Simulation summary

vdW-DF2 predicts that Heusler FeCo2Ge has a volume of 12.8 Å^3/atom.